Simulation summary

crystal, symmetry, case, theory, remark, result
MgZnAl4O8, F-43m, +1.5% biaxial strain in the (111) plane, CHGNet 0.3.0 (machine-learned potential), -, elastic strain energy 4.333 meV/atom; avg. in-plane stress (+ = tension) 4.617 GPa
YScTa2O8, C2, "+1.5% biaxial strain in the (001) plane, other dimensions held", MACE-MPA-0 (machine-learned potential), -, elastic strain energy 5.355 meV/atom; avg. in-plane stress (+ = tension) 4.544 GPa
BaPt5, P6/mmm, +1.5% biaxial strain in the (0001) plane, SevenNet-0 (machine-learned potential), -, elastic strain energy 4.438 meV/atom; avg. in-plane stress (+ = tension) 2.274 GPa
Hf2Zr2CN3, Imm2, +2% biaxial strain in the (010) plane, PET-OMAD-S (machine-learned potential), -, elastic strain energy 16.06 meV/atom; avg. in-plane stress (+ = tension) 10.40 GPa
ZrMo2 Laves phase, -, +1.6% biaxial strain in the (001) plane, EAM (force field), -, elastic strain energy 10.04 meV/atom; avg. in-plane stress (+ = tension) 5.471 GPa
Sn2GeSi5, Cm, +0.8% uniaxial strain along [001], PBEsol, -, elastic strain energy 0.386 meV/atom; σ_uniaxial (tensile > 0) 0.706 GPa
GeSb2S4, R3m, "+1.5% biaxial strain in the (0001) plane, other dimensions held", rev-vdW-DF2, -, elastic strain energy 3.512 meV/atom; avg. in-plane stress (+ = tension) 1.716 GPa
AlSiGeTaO8, I-4m2, +1% biaxial strain in the (001) plane, PET-OMat-S (machine-learned potential), -, elastic strain energy 2.548 meV/atom; avg. in-plane stress (+ = tension) 3.869 GPa
beta-silicon nitride, -, +2% uniaxial strain along [1-100], PBE, -, elastic strain energy 4.124 meV/atom; σ_uniaxial (tensile > 0) 6.410 GPa
Al2ZrO5, Cmcm, +1% biaxial strain in the (001) plane, PET-OMat-S (machine-learned potential), -, elastic strain energy 2.006 meV/atom; avg. in-plane stress (+ = tension) 2.752 GPa
Zn8S5Se3, P3m1, +1% biaxial strain in the (0001) plane, Stillinger-Weber (force field), -, elastic strain energy 1.712 meV/atom; avg. in-plane stress (+ = tension) 1.308 GPa
In4Te2SeS, I-4m2, +4.5% biaxial strain in the (001) plane, PBEsol, doubtful, elastic strain energy 26.55 meV/atom